Computed values

Calculations on Al (space group Fm-3m) (under a constant hydrostatic pressure of 8 GPa, in tension along [111], other stresses relaxed, stress and strain counted from the hydrostatic state) with r²SCAN yield an interatomic distance for the most elongated Al–Al neighbor pair under 12.5% tensile strain of 2.967 Å, an interatomic distance for the most elongated Al–Al neighbor pair under 15% tensile strain of 3.013 Å and an interatomic distance for the most elongated Al–Al neighbor pair under 17.5% tensile strain of 3.059 Å.